Simulation summary

Task: estimate the r²SCAN result for an In atom (bonded to 6 O; 3.34 Å from the defect) at interstitial H (charge -1; as a hydroxyl; nearest metals In at 2.5 Å, In at 2.6 Å, In at 2.8 Å, In at 3.0 Å and In at 3.3 Å) in amorphous In-Ga-O with In:Ga = 3:1 (remark: not checked against measurements; a learned potential made the glass; it may ionize in a larger cell; metals trap two of the electrons, and in HSE06 such forms are almost never as stable as charge +1; without the cell's charged background, about 0.2 eV higher per unit of positive charge; with the core hole its sign may differ).
Answer: In 1s binding energy shift without final-state effects, relative to the In average in the defect-free film -0.40 eV and ΔEB(In 1s, initial state) with respect to the same site in the defect-free cell 0.08 eV

Task: estimate the r²SCAN result for an In atom (bonded to 5 O and 1 H; to 6 O without the defect; 2.03 Å from the defect) at an O vacancy holding one H (charge -1; as H on metal; the missing O was bonded to 2 In and 2 Ga; nearest metals In at 1.9 Å, Ga at 2.1 Å, In at 2.2 Å, Ga at 2.3 Å and Ga at 3.4 Å) in amorphous In-Ga-O with In:Ga = 2:1 (remark: not checked against measurements; a learned potential made the glass; it may ionize in a larger cell; metals trap two of the electrons, and in HSE06 such forms are almost never as stable as charge +1; includes a lasting rearrangement of the glass; without the cell's charged background, about 0.2 eV higher per unit of positive charge; with the core hole its sign may differ).
Answer: In 1s binding energy shift without final-state effects, relative to the In average in the defect-free film 0.28 eV and ΔEB(In 1s, initial state) with respect to the same site in the defect-free cell 0.44 eV

Q: What does r²SCAN give for an In atom (bonded to 6 O; 3.66 Å from the defect) at an O vacancy holding one H (charge -1; as H on metal; the missing O was bonded to 1 In and 2 Zn; nearest metals Zn at 1.7 Å, In at 1.9 Å, Zn at 2.0 Å, Zn at 3.1 Å and Zn at 3.4 Å) in amorphous In-Zn-O with In:Zn = 1:1 (remark: not checked against measurements; a learned potential made the glass; it may ionize in a larger cell; metals trap two of the electrons, and in HSE06 such forms are almost never as stable as charge +1; without the cell's charged background, about 0.2 eV higher per unit of positive charge; with the core hole its sign may differ)?
A: The In 1s binding energy shift without final-state effects, relative to the In average in the defect-free film is -0.03 eV and the ΔEB(In 1s, initial state) with respect to the same site in the defect-free cell is -0.01 eV.

Task: estimate the r²SCAN result for an In atom (bonded to 6 O; 3.61 Å from the defect) at an O vacancy (charge +2; the missing O was bonded to 1 In, 1 Ga and 2 Zn; nearest metals Zn at 2.2 Å, Ga at 2.3 Å, Zn at 2.4 Å, In at 2.6 Å and Zn at 3.4 Å) in amorphous In-Ga-Zn oxide (In:Ga:Zn = 2:1:3) (remark: not checked against measurements; a learned potential made the glass; without the cell's charged background, about 0.2 eV higher per unit of positive charge; with the core hole its sign may differ).
Answer: In 1s binding energy shift without final-state effects, relative to the In average in the defect-free film 0.63 eV and ΔEB(In 1s, initial state) with respect to the same site in the defect-free cell 0.53 eV

Q: What does r²SCAN give for an In atom (with a share of the trapped electrons; neighbours O at 2.10, 2.13, 2.17 and 2.18 Å; nearest metal In at 2.91 Å; 2.94 Å from the defect) at interstitial H (charge -1; as a hydroxyl; nearest metals Zn at 2.5 Å, Zn at 2.6 Å, Zn at 2.7 Å, Zn at 2.8 Å and Zn at 2.9 Å) in amorphous In-Zn-O with In:Zn = 1:2 (remark: not checked against measurements; a learned potential made the glass; it may ionize in a larger cell; metals trap two of the electrons, and in HSE06 such forms are almost never as stable as charge +1; includes a lasting rearrangement of the glass; without the cell's charged background, about 0.2 eV higher per unit of positive charge; with the core hole its sign may differ)?
A: The In 1s binding energy shift without final-state effects, relative to the In average in the defect-free film is 0.09 eV and the ΔEB(In 1s, initial state) with respect to the same site in the defect-free cell is -0.07 eV.

Q: What does r²SCAN give for an In atom (bonded to 6 O; 3.64 Å from the defect) at an O vacancy with one H 4.3 Å away (charge -1; as H on metal; the missing O was bonded to 2 In and 2 Zn; the metals nearest to the vacant site are In at 1.7 Å, Zn at 1.9 Å, Zn at 2.0 Å, Zn at 2.6 Å and Zn at 3.3 Å) in amorphous phase of In-Ga-Zn-O with 1:1:2 cation stoichiometry (remark: not checked against measurements; a learned potential made the glass; it may ionize in a larger cell; metals trap two of the electrons, and in HSE06 such forms are almost never as stable as charge +1; includes a lasting rearrangement of the glass; without the cell's charged background, about 0.2 eV higher per unit of positive charge; with the core hole its sign may differ)?
A: The In 1s binding energy shift without final-state effects, relative to the In average in the defect-free film is -0.07 eV and the ΔEB(In 1s, initial state) with respect to the same site in the defect-free cell is 0.10 eV.

Q: What does r²SCAN give for an In atom (bonded to 6 O; 3.89 Å from the defect) at interstitial H (charge +1; as a hydroxyl; nearest metals Ga at 2.4 Å, In at 2.5 Å, In at 2.8 Å, In at 2.9 Å and In at 3.0 Å) in amorphous phase of In-Ga-Zn-O with 3:2:1 cation stoichiometry (remark: not checked against measurements; a learned potential made the glass; without the cell's charged background, about 0.2 eV higher per unit of positive charge; with the core hole its sign may differ)?
A: The In 1s binding energy shift without final-state effects, relative to the In average in the defect-free film is 0.12 eV and the ΔEB(In 1s, initial state) with respect to the same site in the defect-free cell is 0.05 eV.

Task: estimate the r²SCAN result for an In atom (bonded to 5 O and 1 H; to 5 O without the defect; 1.93 Å from the defect) at an O vacancy with one H 3.9 Å away (charge +1; as H on metal; the missing O was bonded to 1 In and 3 Zn; the metals nearest to the vacant site are Zn at 2.0 Å, Zn at 2.1 Å, Zn at 2.4 Å, In at 2.5 Å and In at 3.0 Å) in amorphous In-Ga-Zn oxide (In:Ga:Zn = 3:1:1) (remark: not checked against measurements; a learned potential made the glass; without the cell's charged background, about 0.2 eV higher per unit of positive charge; with the core hole its sign may differ).
Answer: In 1s binding energy shift without final-state effects, relative to the In average in the defect-free film 0.05 eV and ΔEB(In 1s, initial state) with respect to the same site in the defect-free cell -0.06 eV